Within MACE-MPA-0 (machine-learned potential), PdCo$_{3}$Fe$_{4}$ (No. 139) (remark: doubtful: it relaxed to a cell whose proportions differ from the given one's by over 8%) is found to have an atomic volume of 12 A^3/atom. Eu6Pt2Au (P-31m) was studied in LDA (VWN), where its density of electronic states g(E) within roughly 0.2 eV on either side of the Fermi level equals 3.027 states/eV per atom, its near-E$_{F}$ spin polarization equals 84.98 % and its highest spin magnetic moment among all atomic sites equals 6.728 μ_B. Within DFT-PBEsol, Zr2OsCo (R-3m) (-1.5% biaxial strain in the (110) plane) (remark: not the ground state) is found to have a density of electronic states g(E) within roughly 0.4 eV on either side of the Fermi level of 0.667 states/eV per atom, a highest spin magnetic moment among all atomic sites of 0.816 μ_B, an E(ε) − E(0) of 6.687 meV/atom and an average in-plane stress (tensile positive) of -4.315 GPa. Na$_{3}$TeF (No. 221) ((001) in-plane biaxial strain of +0.5%) was studied in DFT-PBEsol, where its atomic volume equals 20 A^3/atom.